Computed values

A neutral Vac_Bi center in K4CdBi2 (R-3m) (28-atom supercell, referenced to the pure elements) was studied in LDA (remark: doubtful: it includes the strain energy of another functional's geometry), where its energy of formation equals 1.89 eV. Within PET-OMat-S (machine-learned potential), a neutral Vac_Ti center (site 2 of 3) in Ti3Ir4In (P4/mmm) (32-atom supercell, referenced to the pure elements) is found to have an energy of formation of 1.67 eV. A neutral Au vacancy (next to 5 Sb and 1 Sn) in Au3SnSb2 (I4/mmm) (30-atom cell, from the pure elements) was studied in MACE-MPA-0 (machine-learned potential), where its energy of formation equals 0.43 eV. Within r²SCAN, a neutral Vac_N center (site 2 of 4) in Y2Sc4AlN7 (R-3m) (42-atom supercell, referenced to the pure elements) is found to have an energy of formation of 3.78 eV. Within PET-MAD-S 1.6 (machine-learned potential), a neutral Se_S center (site 3 of 3) in Mg2Cd6S3Se5 (Cm) (32-atom supercell, referenced to the pure elements) is found to have an energy of formation of 0.16 eV. A neutral O_i center in BaAg2Al2 (P4/nmm) (30-atom supercell, referenced to the pure elements) was studied in GGA-PBEsol, where its energy of formation equals -3.87 eV. A neutral Ga vacancy (5-fold site) in BaGa3Si (I4mm) (45-atom cell, from the pure elements) was studied in SevenNet-l3i5 (machine-learned potential), where its energy of formation equals 0.68 eV. A neutral Vac_O center (site 2 of 4) in CdZn6O7 (Imm2) (28-atom supercell, referenced to the pure elements) was studied in LDA (remark: doubtful: it includes the strain energy of another functional's geometry), where its energy of formation equals 4.67 eV. Within optPBE-vdW, a neutral Al_In center (site 1 of 3) in Sc4In3AlN8 (Pm) (32-atom supercell, referenced to the pure elements) (remark: doubtful: it includes the strain energy of another functional's geometry) is found to have an energy of formation of -2.87 eV. Within GGA-PBEsol, a neutral Vac_Ga center (site 2 of 2) in GaAl3As4 (R3m) (48-atom supercell, referenced to the pure elements) is found to have an energy of formation of 3.42 eV. A neutral Vac_In center (site 1 of 2) in ScTiCu4In2 (P4/mmm) (32-atom supercell, referenced to the pure elements) was studied in MS-B86bl (remark: doubtful: it includes the strain energy of another functional's geometry), where its energy of formation equals 2.23 eV. A neutral P-on-V antisite (site 2 of 2) in VPO4F (P-1) (28-atom cell, from the pure elements) was studied in r²SCAN, where its energy of formation equals 3.17 eV. Within GGA-PBEsol, a neutral Va_Mn center in V6MnIn (Pm-3) (32-atom supercell, referenced to the pure elements) is found to have an energy of formation of 3.56 eV. Within HSE, a neutral Bi_Pd center in Ba5Pd2Bi (Fmmm) (32-atom supercell, referenced to the pure elements) (remark: doubtful: it includes the strain energy of another functional's geometry) is found to have an energy of formation of -1.23 eV. A neutral Te_i center in Cd6SSe2Te3 (Pmm2) (24-atom supercell, referenced to the pure elements) was studied in r²SCAN+SOC (remark: doubtful: it includes the strain energy of another functional's geometry), where its energy of formation equals 1.60 eV. A neutral Vac_N center (site 2 of 4) in TaNb2N3 (Imm2) (24-atom supercell, referenced to the pure elements) was studied in HSE (remark: doubtful: it includes the strain energy of another functional's geometry), where its energy of formation equals 5.05 eV. Within r²SCAN, a neutral Vac_Cu center (next to 4 Al and 8 Pt) in RuPt4Cu2Al (P4/mmm) (32-atom supercell, referenced to the pure elements) is found to have an energy of formation of 0.80 eV. Within r²SCAN+SOC, a neutral Vac_Ti center in TiTaNi2Si2 (Amm2) (24-atom supercell, referenced to the pure elements) (remark: doubtful: it includes the strain energy of another functional's geometry) is found to have an energy of formation of 2.93 eV. Within AM05, a neutral Vac_Zn center (next to 4 S) in HgZn4S3Te2 (Cm) (30-atom supercell, referenced to the pure elements) (remark: doubtful: it includes the strain energy of another functional's geometry) is found to have an energy of formation of 2.94 eV. A neutral Zn_Mg center (site 3 of 3) in Mg3Cd3Zn2O8 (Amm2) (32-atom supercell, referenced to the pure elements) was studied in PET-OMat-S (machine-learned potential), where its energy of formation equals 2.70 eV. Within GGA-PBEsol, a neutral U vacancy in UGa3 (Pm-3m) (32-atom cell, U-rich) is found to have an energy of formation of 2.34 eV. A neutral Te_P center in UPTe (I4/mmm) (30-atom supercell, referenced to the pure elements) was studied in PET-OMat-S (machine-learned potential), where its energy of formation equals 0.81 eV. Within r²SCAN+SOC, a neutral Vac_W center (site 3 of 3) in W3Rh5 (Amm2) (32-atom supercell, Rh-rich conditions) (remark: doubtful: it includes the strain energy of another functional's geometry) is found to have an energy of formation of 1.74 eV. A neutral Ar_i center in FeZnSnO4 (Imma) (28-atom supercell, referenced to the pure elements) was studied in GGA-PBEsol, where its energy of formation equals 5.64 eV.